When SrV2O6 (space group Pnma) is calculated with r²SCAN+U, the magnetic moment per atom is 0.00 μB per atom.

We ran r²SCAN+rVV10 on InSbS3 (space group P21/m) and found that its magnetic moment per atom is 0.00 μB per atom.

We ran r2SCAN meta-GGA on SrLaMnSbO6 (space group Pc) and found that its magnetic moment per atom is 0.00 μB per atom.

When olivine-type NiLiPO4 is calculated with r²SCAN+U, the magnetic moment per atom is 0.00 μB per atom.

When GaAg2LaGe (space group P4/nmm) is calculated with r2SCAN meta-GGA, the magnetic moment per atom is 0.00 μB per atom.

We ran r²SCAN+U on Cr2SrO7 (space group P4_2/nmc) and found that its magnetic moment per atom is 0.00 μB per atom.

When Li2HgGeSe2S2 (space group C2) is calculated with r2SCAN meta-GGA, the magnetic moment per atom is 0.00 μB per atom.

When AgScSe2 (space group P-3m1) is calculated with HSE06+D3, the magnetic moment per atom is 0.00 μB per atom.

When B2 AlY is calculated with r2SCAN meta-GGA, the magnetic moment per atom is 0.00 μB per atom.

We ran r2SCAN meta-GGA on γ-NiZrH3 and found that its magnetic moment per atom is 0.00 μB per atom.

We ran r²SCAN+rVV10 on ordered ZnGe0.5Si0.5P2 (space group I-4) and found that its magnetic moment per atom is 0.00 μB per atom.

We ran r²SCAN+rVV10 on DyTlS2 (space group R-3m) (remark: 4f moments left out) and found that its magnetic moment per atom is 0.00 μB per atom.